With ωB97M-V//ωB97X-D3(BJ), we obtain for the gas-phase allyl/hydride exchange between CpMo(CO)2(C3H5) and GeH4, forming CpMo(CO)2H and GeH3CH2CHCH2 (remark: not checked against measurements) a 298 K enthalpy of the transition structure for elementary step 2 of 2 on the singlet PES relative to infinitely separated reactants of 158.7 kJ mol⁻¹. With PBE0-D3(BJ)//ωB97X-D3(BJ), we obtain for the gas-phase ligand exchange Hf(CH3O)4 + SiH3N(CH3)2 → Hf(N(CH3)2)(CH3O)3 + SiH3OCH3 (remark: not checked against measurements; the saddle lies below the separated products; part of the path wasn't followed, so the barrier may be higher) a H(TS) − ΣH(isolated reactants) at 298 K for the singlet path of 23.2 kJ mol⁻¹. With r2SCAN-D4//ωB97X-D3(BJ), we obtain for the gas-phase oxygen atom transfer (OAT) reaction of IrH(PF3)3 with N2O forming IrH(O)(PF3)3 and N2 (remark: the same calculation in ωB97M-V missed its lab check on activation energies; strong spin-orbit coupling is left out; a far lower saddle may exist) an enthalpy of the transition state at 298 K relative to the separated reactants for step 2 of 2 on the triplet pathway of 150.8 kJ mol⁻¹. With PW6B95-D3(BJ)//ωB97X-D3(BJ), we obtain for the homogeneous gas reaction in which IrF6 and In(CH3)3 swap ligands to yield Ir(CH3)F5 and In(CH3)2F (remark: not checked against measurements; DFT didn't confirm the whole path; strong spin-orbit coupling is left out) an enthalpy of TS 2 of 2 at 298 K relative to the separated reactants, quartet surface of -116.0 kJ mol⁻¹. With r2SCAN-D4//ωB97X-D3(BJ), we obtain for the homogeneous gas reaction in which MoO2Br2 and TiCl4 swap ligands to yield MoO2BrCl and TiBrCl3 (remark: not checked against measurements; a lower saddle may exist) a 298 K enthalpy of the transition structure for elementary step 1 of 2 on the singlet PES relative to infinitely separated reactants of 30.6 kJ mol⁻¹. Calculations on the homogeneous gas reaction in which TiI4 and Ga(CH3)3 swap ligands to yield Ti(CH3)I3 and Ga(CH3)2I with ωB97M-V//ωB97X-D3(BJ) (remark: not checked against measurements) yield a 298 K enthalpy of the transition structure for elementary step 1 of 2 on the singlet PES relative to infinitely separated reactants of 11.7 kJ mol⁻¹. Calculations on the homogeneous gas reaction in which In(C2H5)2F and Zn(C2H5)2 swap ligands to yield In(C2H5)3 and Zn(C2H5)F with ωB97M-V//ωB97X-D3(BJ) (remark: not checked against measurements; the saddle lies below the separated products; part of the path wasn't followed, so the barrier may be higher) yield a H(TS) − ΣH(isolated reactants) at 298 K for the singlet path of -59.7 kJ mol⁻¹. With ωB97M-V//ωB97X-D3(BJ), we obtain for the gas-phase oxidative addition IrCp + CH4 → IrH(CH3)Cp (remark: this method missed its lab check on activation energies; DFT didn't confirm the whole path; strong spin-orbit coupling is left out) an enthalpy of the transition state at 298 K relative to the separated reactants for step 2 of 2 on the triplet pathway of -65.9 kJ mol⁻¹.